Calculated properties

Compound & Space group & Case & Theory & Result \\
\hline
PdW15 & R-3m, no. 166 & distant pair & vdW-DF3-opt1 & density of states N(E) averaged over approximately EF ± 0.4 eV 0.602 states/eV per atom \\
ScPd5Te & P4/mmm, no. 123 & phosphorus dopant on a tellurium site, sublattice concentration 1/4 & r2SCAN-L & density of states N(E) averaged over approximately EF ± 0.4 eV 0.350 states/eV per atom \\
Ca2Pt4GaSi3 & P-4m2, no. 115 & neutral platinum-on-silicon antisite (5-fold site), periodic cell with 40 atoms & DFT-r2SCAN & density of states N(E) averaged over approximately EF ± 0.4 eV 0.458 states/eV per atom \\
Ag2GeTe3 & Cm, no. 8 & - & DFT-PBEsol & density of states N(E) averaged over approximately EF ± 0.4 eV 0.285 states/eV per atom \\
YRhPt & Imma & neutral Pt-on-Y antisite, 36-atom cell & DFT-HSE06 & density of states N(E) averaged over approximately EF ± 0.4 eV 0.562 states/eV per atom \\
RuCo4Ni3 & Pmmm, no. 47 & neutral cobalt monovacancy (next to 4 Co, 6 Ni and 2 Ru), periodic cell with 32 atoms & DFT-PBEsol & density of states N(E) averaged over approximately EF ± 0.4 eV 1.427 states/eV per atom; spin polarization near EF -27.03 %; net spin magnetisation per cell 30.36 μ_B; maximum spin magnetic moment on a single atom 1.751 μ_B \\
MgHf2Zr & P4mm, no. 99 & indium dopant on a magnesium site, sublattice concentration 1/9 & r2SCAN+SOC & density of states N(E) averaged over approximately EF ± 0.4 eV 0.869 states/eV per atom \\
Hf3Pt2NiAl3 & P31m, no. 157 & neutral platinum-on-hafnium antisite, periodic cell with 27 atoms & DFT-r2SCAN & density of states N(E) averaged over approximately EF ± 0.4 eV 0.432 states/eV per atom \\